Calculated properties

trigonal ordered ZnSe0.25S0.75 in #156 by r2SCAN+rVV10 => bulk modulus 77 GPa
Ti2SnO6 in P321 by r2SCAN meta-GGA => calculated band gap 2.70 eV
rhombohedral LiTiB3 in #166 by r2SCAN meta-GGA => shear modulus 69 GPa, Young's modulus 161 GPa
orthorhombic ordered WSe1.5S0.5 in #64 by r2SCAN meta-GGA => volume 21.1 Å³ per atom